Al2MoVN4 (P3m1) by MACE-MPA-0 (machine-learned potential) → lowest optical phonon at the zone centre (negative if imaginary) 50.90 cm⁻¹
SnHf2SSe5 (Cm, no. 8) by PET-OMat-S+D3(BJ) (machine-learned potential) → lowest optical phonon at the zone centre (negative if imaginary) 40.65 cm⁻¹
yttrium niobate (P2/c, no. 13) by CHGNet 0.3.0 (machine-learned potential) → lowest optical phonon at the zone centre (negative if imaginary) 119.8 cm⁻¹
ordered In0.6Ga0.4As0.4P0.6 (R3m, no. 160) by DFT-PBEsol → lowest optical phonon at the zone centre (negative if imaginary) 34.86 cm⁻¹
Ag2MgGeS4 (I-4, no. 82) by DFT-r2SCAN → lowest optical phonon at the zone centre (negative if imaginary) 30.75 cm⁻¹, mean lattice thermal conductivity at 300 K 0.764 W/(m K), lattice thermal conductivity across the c axis at 300 K 0.789 W/(m K), lattice thermal conductivity along the c axis at 300 K 0.714 W/(m K), mean lattice thermal conductivity at 300 K with a single isotope of each element 0.767 W/(m K)
ordered ZnS0.6Se0.2Te0.2 (R3m, no. 160) by PET-OMat-S (machine-learned potential) → lowest optical phonon at the zone centre (negative if imaginary) 34.39 cm⁻¹
calcium metavanadate (C2/m, no. 12), ε_biax = -3% in the (001) plane by DFT-PBEsol → lowest optical phonon at the zone centre (negative if imaginary) 106.1 cm⁻¹, mean electronic relative permittivity 3.945, long-wavelength refractive index (mean over directions) 1.986
MgCd3Se4 (P-43m) by DFT-r2SCAN → lowest optical phonon at the zone centre (negative if imaginary) 43.14 cm⁻¹, mean lattice thermal conductivity at 300 K 5.807 W/(m K), mean lattice thermal conductivity at 300 K with a single isotope of each element 5.918 W/(m K)
Hg2SeTe (P3m1), +1.5% uniaxial strain along [1-100] by PET-OMAD-S (machine-learned potential) → lowest optical phonon at the zone centre (negative if imaginary) 13.54 cm⁻¹
TaHf3O (Pm-3m, no. 221), +1.5% [110] uniaxial strain by DFT-r2SCAN → lowest optical phonon at the zone centre (negative if imaginary) 111.1 cm⁻¹
AlB4N3P2 (R3m, no. 160), ε_biax = -3% in the (0001) plane by DFT-r2SCAN → lowest optical phonon at the zone centre (negative if imaginary) 160.6 cm⁻¹
B2PSb (R3m, no. 160) by DFT-r2SCAN → lowest optical phonon at the zone centre (negative if imaginary) 156.3 cm⁻¹, mean lattice thermal conductivity at 300 K 148.1 W/(m K), lattice thermal conductivity across the c axis at 300 K 162.2 W/(m K), lattice thermal conductivity along the c axis at 300 K 119.9 W/(m K), mean lattice thermal conductivity at 300 K with a single isotope of each element 180.1 W/(m K)
Hf3Te2 (I4/mmm, no. 139) by rVV10 → lowest optical phonon at the zone centre (negative if imaginary) 57.66 cm⁻¹
Ba2CN2Br2 (C2/m, no. 12), ε_biax = -1% in the (001) plane by DFT-PBEsol → lowest optical phonon at the zone centre (negative if imaginary) 60.01 cm⁻¹, mean electronic relative permittivity 3.505, long-wavelength refractive index (mean over directions) 1.872
ordered Ga0.4Al0.6P0.6As0.4 (R3m, no. 160) by DFT-PBEsol → lowest optical phonon at the zone centre (negative if imaginary) 49.23 cm⁻¹
dicesium zinc tetrachloride (I4/mmm, no. 139) by BEEF-vdW → lowest optical phonon at the zone centre (negative if imaginary) -91.93 cm⁻¹